First-principles data

molybdenum–antimony neutral-atom pair in isolation, lowest-energy electronic solution found, vs. two non-interacting atoms / scalar-relativistic LDA (remark: not checked against measurements) / interaction energy (0.8 Å apart): 600.9 eV / interaction energy (0.9 Å apart): 373.8 eV / interaction energy (1 Å apart): 242.1 eV / interaction energy (1.1 Å apart): 159.8 eV / interaction energy (1.2 Å apart): 106.0 eV / interaction energy (1.3 Å apart): 70.33 eV
chromium–yttrium neutral-atom pair in isolation, lowest-energy electronic solution found, vs. two non-interacting atoms / scalar-relativistic CCSD(T) (remark: not checked against measurements) / interaction energy (1.5 Å apart): 9.375 eV / interaction energy (1.8 Å apart): 1.535 eV / interaction energy (2 Å apart): 0.335 eV / interaction energy (2.2 Å apart): 0.028 eV
strontium–rhodium neutral-atom pair in isolation, lowest-energy electronic solution found, vs. two non-interacting atoms / scalar-relativistic Hartree-Fock (remark: not checked against measurements) / interaction energy (0.7 Å apart): 847.7 eV / interaction energy (0.8 Å apart): 519.5 eV / interaction energy (0.9 Å apart): 315.0 eV / interaction energy (1 Å apart): 191.7 eV / interaction energy (1.1 Å apart): 118.4 eV / interaction energy (1.2 Å apart): 74.17 eV
hydrogen–osmium neutral-atom pair in isolation, lowest-energy electronic solution found, vs. two non-interacting atoms / scalar-relativistic LDA (remark: not checked against measurements; lacks spin-orbit coupling, which matters here) / interaction energy (0.45 Å apart): 178.6 eV / interaction energy (0.5 Å apart): 130.5 eV / interaction energy (0.6 Å apart): 71.68 eV / interaction energy (0.7 Å apart): 40.15 eV / interaction energy (0.8 Å apart): 22.30 eV / interaction energy (0.9 Å apart): 11.74 eV